Calculated properties

Q: What does r2SCAN give for Sc2ZrIr3 in P4/mmm?
A: The 3d-projected electron count per Sc site in the occupied bands is 1.9, the Sc 3d-band center vs. EF (occupied states) is -3.09 eV, the 4d-projected electron count per Zr site in the occupied bands is 3.0, the Zr 4d-band center vs. EF (occupied states) is -3.56 eV, the 5d-projected electron count per Ir site in the occupied bands is 8.0 and the Ir 5d-band center vs. EF (occupied states) is -3.28 eV.